Simulation summary

Formula	Space group	Method	Remark	FeSbSe–FeSbS mixing energy (P21/c endmembers as reference) [meV/atom]
ordered FeSbSe₀.₅S₀.₅	P1̄, no. 2	MS-PBEl	doubtful: it includes the strain energy of another functional's geometry	8.943